Computed values

Within PBEsol+D3(BJ), a (100)-oriented orthorhombic Ga₃PAs₂ surface (Pmn2₁, no. 31) (d_slab = 7.9 Å) (remark: doubtful: it includes the strain energy of another functional's geometry) is found to have a surface energy of 1.0 J/m2. Within DFT-PBE, the (100) face of orthorhombic ZrO₂ (zirconium oxide) (Pca2₁, no. 29) (d_slab = 10.5 Å) is found to have an ionization potential of 7.3 eV. Within PBE+D3(BJ), a sheet of TiSSe (P63mc) (5 layers) is found to have a cleavage energy of 0.5 J/m2. Neutral antisite W on the Al sublattice (site 3 of 5) in trigonal ordered W₀.₅Mo₀.₅Al₅ (P312, no. 149) (36 atoms per supercell) was studied in DFT-PBE, where its mean outward shift of the defect site's first shell of neighbours equals -0.017 Å and its largest shift of a host atom equals 0.056 Å. Within DFT (LDA), rhombohedral NaYAsBr (R3m, no. 160) is found to have a lattice constant a of 4.123 Å, a lattice constant c of 20.62 Å, a density of 4.378 g/cm³, a mean distance to the nearest neighbour of 2.841 Å and a shortest distance between two atoms of 2.721 Å. ScTaMnCo (P4mm) was studied in DFT-PBEsol, where its bulk modulus equals 176 GPa. Within DFT (LDA), a (11-20)-oriented rhombohedral Sn₂Si₃C₂Ge₃ surface (R3m, no. 160) (d_slab = 5.6 Å) is found to have a surface energy of 0.7 J/m2. The (010) face of monoclinic Ga₂Te₃ (gallium telluride) (Cc, no. 9) (d_slab = 19.3 Å) was studied in PBEsol+D3, where its ionization potential equals 4.9 eV. Within PBE+D3(BJ), a neutral Sn interstitial in PbSnO2 (P4/nmm) (32-atom cell) is found to have a largest shift of a host atom of 2.312 Å. Neutral antisite Zr on the Si sublattice (site 2 of 2) in tetragonal HfZrSi₂O₈ (I-4m2, no. 119) (36 atoms per supercell) was studied in DFT-PBE, where its mean outward shift of the defect site's first shell of neighbours equals 0.243 Å and its largest shift of a host atom equals 0.267 Å. Within DFT-PBE, a (11-20)-oriented trigonal ordered ZnS₀.₅Se₀.₅ surface (P3m1, no. 156) (d_slab = 7.9 Å) is found to have an ionization potential of 6.0 eV. SnPtSSe3 (P3m1) was studied in DFT (LDA), where its density of states within about 0.4 eV of the Fermi level equals 0.211 states/eV per atom. Within SevenNet-l3i5 (machine-learned potential), a neutral Zn vacancy defect (site 1 of 2) in trigonal ordered Mg₀.₅Zn₀.₅O (P3m1, no. 156) (32-atom cell, chemical potentials of the pure elements) is found to have a formation energy of 5.4 eV. Within DFT-PBEsol, a neutral O vacancy (3-fold site) in Li2Si2O5 (Ccc2) (36-atom cell, from the pure elements) is found to have a formation energy of 5.7 eV. monoclinic InScO₃ (indium scandium oxide) (C2/m, no. 12) was studied in PW91, where its formation energy equals -2.5 eV/atom. Within PBE0@PBE, Sn substituting for Bi (site 3 of 3) in Bi3AlO6 (R3) (1 in 9) is found to have a calculated gap between filled and empty levels of 1.698 eV, a net spin moment of the cell of 1 μB and a largest spin moment on one atom of 0.194 μB. tetragonal YB₂C₂ (P4/mbm, no. 127) was studied in DFT-PBE, where its density of states within about 0.4 eV of the Fermi level equals 0.173 states/eV per atom. A freestanding sheet of GeHfO₃ was studied in PBE0@PBE, where its electron affinity equals 2.1 eV. Within DFT-PBEsol, a (100)-oriented FeB-type HfSi surface (d_slab = 17.2 Å) (remark: doubtful: it includes the strain energy of another functional's geometry) is found to have a surface energy of 2.8 J/m2. monoclinic Rh₂CdPbGe₂ (rhodium cadmium lead germanide) (Cm, no. 8) was studied in SevenNet-0 (machine-learned potential), where its volume equals 19 Å³/atom. Within DFT-PBEsol, a neutral Li vacancy in LiH (R-3m) (under -2.4% of biaxial strain in the (111) plane, 54-atom cell) is found to have a mean outward shift of the defect site's first shell of neighbours of 0.112 Å and a largest shift of a host atom of 0.112 Å. Ga substituting for Sn in Mg2SnSiO6 (R3) (1 in 4) was studied in LAK, where its net spin moment of the cell equals 1 μB and its largest spin moment on one atom equals 0.114 μB. A neutral Zr vacancy defect (8-fold site) in tetragonal Zr₃GeO₈ (I-42m, no. 121) (24 atoms per supercell) was studied in DFT-PBE, where its mean outward shift of the defect site's first shell of neighbours equals 0.180 Å and its largest shift of a host atom equals 0.283 Å. Within DFT-PBEsol, monoclinic Si₂CO₆ (C2, no. 5) is found to have a bulk modulus of 81 GPa.